First-principles data

Mg$_{2}$Rh [Cmcm], (010) face, 13.6 Å thick | DFT-PBEsol | electron work function: 3.71 eV
LiBa$_{5}$Nb$_{4}$O$_{15}$ [R$\bar{3}$m], sulfur at the oxygen position (site 1 of 3), on 1 of 15 sublattice sites | r2SCAN+D3(BJ) | substitution energy E$_{sub}$: 3.66 eV
NaAuI$_{4}$O$_{12}$ [P1], germanium at the iodine position (site 2 of 4), on 1 of 8 sublattice sites | vdW-DF2 | total spin moment m$_{s}$ of the cell: 1.001 μB | maximum atom-resolved spin moment: 0.218 μB
Sr$_{8}$Ag [I4/mmm], (001) face, 6.6 Å thick | HISS (remark: doubtful: it includes the strain energy of another functional's geometry) | surface energy γ: 0.33 J m-2
zincblende magnesium selenide, hafnium at the magnesium position, on 1 of 27 sublattice sites | DFT (LDA) (remark: doubtful: it includes the strain energy of another functional's geometry) | substitution energy E$_{sub}$: 3.24 eV
TaIrCo$_{4}$ [F$\bar{4}$3m], neutral vacancy on the tantalum sublattice, 24-atom supercell, elemental reference states | PET-OMat-S (machine-learned potential) | defect formation enthalpy ΔH$_{f}$: 4.14 eV
AgZnTe$_{2}$, slab cut parallel to the (110) plane, approx. thickness 9 Å, Se instead of the outermost Te | DFT-r2SCAN (remark: doubtful: the cells may differ in a second way, such as a distortion that only some of them made, so their differences needn't come from the stated change) | electron work function: 5.51 eV
Sc4MnCrCo6 [C2/m] | DFT-PBEsol | formation energy: -0.16 eV atom⁻¹
Hf$_{2}$ZrPt$_{3}$Al$_{3}$ [Amm2] | LDA (VWN) | calculated electronic band gap: 0.00 eV
CsKCd$_{2}$Sb$_{2}$ [P$\bar{3}$m1], silver at the cadmium position, on 1 of 8 sublattice sites | CAM-B3LYP (remark: doubtful: a missing or small moment may come from starting with too little spin, or none) | calculated width of the largest electronic gap close to E$_{F}$: 1.363 eV | calculated occupied-unoccupied gap: 0.000 eV | total spin moment m$_{s}$ of the cell: 0.000 μB | maximum atom-resolved spin moment: 0.000 μB
LaZrGe [I4/mmm], neutral vacancy on the lanthanum sublattice, 30-atom supercell, elemental reference states | DFT-HSE06 (remark: doubtful: it includes the strain energy of another functional's geometry) | defect formation enthalpy ΔH$_{f}$: 2.78 eV
UOs$_{2}$ [P6$_{3}$/mmc], (10$\bar{1}$0) face, 4.7 Å thick | optPBE-vdW | calculated electronic band gap: 0.00 eV